DFT results

crystal, space group, system, functional, remark, result
zinc-blende indium monophosphide, -, "complex of nitrogen on the phosphorus site and a phosphorus-on-indium antisite defect, +1 charge state, S = 1/2, near-C3v symmetry", DD-PBE0 on HSE06 geometries, this charge is never the stable one, net spin on all the In atoms -0.01 electrons; net spin on all the N atoms 0.79 electrons; net spin on all the P atoms 0.22 electrons
"a single Pb adatom on Si(100)-(2×1), with one H on each dimer atom", -, -, transition-state theory on PBEsol, "the same calculation in r2SCAN+rVV10 missed its lab check on barriers; assumes that the spin changes freely along the path; the prefactor is assumed, and may be tenfold off", rate per path of hopping in the easiest direction (25 °C) 9e-11 s⁻¹; rate per path of hopping in the easiest direction (100 °C) 4.4e-06 s⁻¹; rate per path of hopping in the easiest direction (250 °C) 1.1 s⁻¹; rate per path of hopping in the easiest direction (400 °C) 1100 s⁻¹
adlayer of dmbd on Al/Ru-terminated RuAl(110), -, "1.77 nm² cell, dmbd: 2,3-dimethylbutadiene", rev-vdW-DF2, -, work function (0.6 per nm²) 4.52 eV; mean Bader charge per adsorbate (0.6 per nm²) -0.42 e; work function (1.1 per nm²) 4.20 eV; mean Bader charge per adsorbate (1.1 per nm²) -0.45 e; work function (1.7 per nm²) 3.80 eV; mean Bader charge per adsorbate (1.7 per nm²) -0.57 e
"In-Ga-Zn oxide (amorphous, 2:1:3 metal atomic ratio)", -, "O atom (neighbours Ga at 1.91 Å (which has 4 O), Zn at 1.96 Å (4 O), Zn at 2.04 Å (4 O), Zn at 2.07 Å (4 O); 2.21 Å from the defect) at an O vacancy (charge +2; the missing O was bonded to 2 Ga and 2 Zn; nearest metals Ga at 2.1 Å, Zn at 2.2 Å, Zn at 2.4 Å, Ga at 2.4 Å and Zn at 3.2 Å)", HSE06 on r2SCAN geometries, "such values missed their lab check; a learned potential made the glass; the sign means little, as η is near 1", quadrupole coupling C_Q of ¹⁷O -2.44 MHz; field-gradient asymmetry η 0.96
monoclinic hafnium(IV) oxide, -, "complex of calcium on the hafnium site and a copper interstitial, charge 0, spin 1/2, about C1 symmetry, nucleus: O with 1 Cu at 1.93 Å and 3 Hf at 2.14 to 2.21 Å, 1.93 Å from the atom with the most spin", HSE06, -, isotropic ¹⁷O hyperfine coupling a -32.5 MHz; axial ¹⁷O hyperfine coupling b (A∥ = a + 2b) -15.6 MHz; quadrupole coupling eQVzz/h of ¹⁷O -2.92 MHz; field-gradient asymmetry η 0.56; net spin on the atom (in its Voronoi cell) 0.084 electrons; net s spin on the atom (in its PAW sphere) 0.004 electrons
"Ge(100)(2×1) with 0.5 ML OH and 0.5 ML H paired on each dimer, with OH confined to one side of the row", -, "O atom (in O2; bonded to O, and to Ge of the surface; one of 2 alike) of reacted O2 (inserted into a surface Ge-Ge bond), 0.78 nm⁻² coverage", HSE06 ΔSCF on r2SCAN+rVV10 geometries, "not checked against measurements; other products may be lower; less sure, as electrons probably drifted into a level that the hole pulls down", core-level O 1s binding-energy shift (relative to O bonded to 2 H in gaseous H2O) -3.76 eV
wurtzite AlN, P63mc, "Zn on Al's site next to a vacancy of N, charge -1, spin 1/2, about Cs symmetry", r2SCAN on HSE06 geometries, -, net spin on all the Al atoms 0.62 electrons; net spin on all the N atoms 0.29 electrons; net spin on all the Zn atoms 0.08 electrons
tin(IV) oxide, P42/mnm, "rutile-type, tension parallel to [110] (other stress components fully relaxed)", r2SCAN, -, stiffness of the softest long-wavelength acoustic wave (at 7.5% tensile strain) 32.7 GPa
clean TiN(100) surface, -, "Si atom (bonded to 2 F, and to N of the surface) of intact adsorbed SiF2, 0.86 nm⁻² coverage", r2SCAN on r2SCAN+rVV10 geometries, -, "Bader charge of Si (ground state) 1.69 e; Bader charge of Si (with the core hole, counting its charge) 1.59 e; adsorbate's gain of Bader electrons with the core hole (which overstates the charge transfer) 0.95"
"In-Ga-Zn oxide (amorphous, 1:3:2 metal atomic ratio)", -, "In atom (with a share of the trapped electrons; neighbours O at 2.09, 2.10, 2.22 and 2.26 Å; nearest metal Ga at 2.68 Å; 2.65 Å from the defect) at interstitial H (charge -1; as a hydroxyl; nearest metals Ga at 2.4 Å, Zn at 2.4 Å, In at 2.7 Å, Ga at 3.0 Å and Ga at 3.0 Å)", LAK on r2SCAN geometries, "such values missed their lab check, which had only other elements; a learned potential made the glass; metals trap two of the electrons, and in HSE06 such forms are almost never as stable as charge +1", quadrupole coupling C_Q of ¹¹⁵In 355 MHz; field-gradient asymmetry η 0.52
dissociation of Ru(CH2CHCHCH2)(CO)3* into Ru(CH2CHCHCH2)(CO)2* and CO* on the Ru(0001) surface precovered with CO at 7.5 nm⁻², -, slab area 1.59 × 10⁻¹⁴ cm² per cell, RPBE//rev-vdW-DF2, "the saddle has no imaginary mode on a rigid slab; the reactant is unbound in this method, so this means little; the top lies below the separated reactants or products", activation barrier from the adsorbed reactant -0.04 eV
amorphous Ga-Zn-O with Ga:Zn = 1:5, -, "O atom (neighbours Zn at 1.92 Å (which has 4 O), Zn at 1.96 Å (4 O), Zn at 2.04 Å (5 O), Zn at 2.07 Å (4 O)), pristine structure from quench run 3, 1 eV line broadening, absolute energy scale set by the measured peak of ZnO", r2SCAN with half a core hole, such values missed their lab check; a learned potential made the glass, onset of the O K-edge absorption (where the cross-section reaches 0.25 Mb) 531.96 eV; centroid of the O K-edge absorption (over 528 to 548 eV) 538.77 eV; peak energy of the O K-edge absorption (1st of 2 peaks) 535.3 eV; peak energy of the O K-edge absorption (2nd of 2 peaks) 538.8 eV
tungsten cluster (n = 3) on a bare NiAl(110) substrate, -, lowest in energy among the flat-lying isomers, r2SCAN+rVV10, -, shortest W-W distance within the cluster 2.37 Å; shortest distance to a surface Ni atom 2.50 Å; net Bader charge on the cluster -0.48 e; net Hirshfeld spin moment on the cluster 0.0 μB; adhesion energy against the free cluster frozen in this shape (positive if bound) 9.31 eV
the second transition state in the aqueous cleavage of the Si-N bond of Si(OSi(OH)3)(OH)2-NHSiH3 (a cluster model of nitride with silica on it) by HF with HCl, -, "3 further explicit waters, etchant at 1 mol/L, its parts already together, associative path; at this point: Si-N breaks", ωB97M-V/SMD//B3LYP-D4, -, Si-N Wiberg bond order (bond to the leaving group) 0.18; intrinsic atomic orbital charge on the central Si 1.95 e; intrinsic atomic orbital charge on the leaving N -0.98 e
substitutional Rh at a site 4.5 Å below the Pd(111) surface, -, -, RPBE on rescaled rev-vdW-DF2 geometries, the same calculation in rev-vdW-DF2 missed its lab check on pure metals, "substitution energy (Rh taken from solid Rh, Pd returned to solid Pd) 0.28 eV"
alpha-aluminum(III) oxide, -, "ruthenium interstitial, charge +3, spin 1/2, about C1 symmetry, nucleus: Al with 6 O at 1.85 to 1.99 Å, 3.37 Å from the atom with the most spin, the higher in isotropic coupling's size of 2 such", r2SCAN on HSE06 geometries, "the sign means little, as η is near 1", quadrupole coupling eQVzz/h of ²⁷Al 1.29 MHz